DFT results

| compound | symmetry | case | theory | remark | result |
|---|---|---|---|---|---|
| perovskite YGaO3 | - | (121) slab | r2SCAN | - | surface energy 1.4 J/m² |
| C5 Hf1 W4 | R3m | (01-12) slab | r2SCAN | - | surface energy 3.1 J/m² |
| Bi1 S4 Te1 | P4/nmm | - | r²SCAN+rVV10 | - | density 5.39 g/cm³; energy above competing phases 272 meV/atom; cohesive energy 2.81 eV/atom; states at Fermi level 0.24 per eV per atom |
| La4 O9 Ti2 | P2/c | - | r²SCAN+U | not an altermagnet | spin polarisation of a current along its best direction 0.00 %; largest altermagnetic splitting 0.00 eV; mean altermagnetic splitting 0.000 eV |